Calculated properties

| compound | symmetry | functional | result |
|---|---|---|---|
| corundum-type Ta2Mg4O9 | P-3c1, no. 165 | a calculation of effective masses (r2SCAN on HSE06's structure, without spin-orbit coupling) | energy separation between the VBM and the opposite-spin valence band edge 0.00 eV |
| Sr2NiUO6 | P21/c | r2SCAN+U+rVV10 | energy separation between the VBM and the opposite-spin valence band edge 0.00 eV; energy separation between the highest and second-highest valence bands at the VBM k-point 0.12 eV |
| Mg2GeO4 | Pnma | a calculation of effective masses (r2SCAN on HSE06's structure, without spin-orbit coupling) | energy separation between the VBM and the opposite-spin valence band edge 0.00 eV |
| AcAlO3 | Pm-3m | a calculation of effective masses (r2SCAN on HSE06's structure, without spin-orbit coupling) | energy separation between the VBM and the opposite-spin valence band edge 0.00 eV |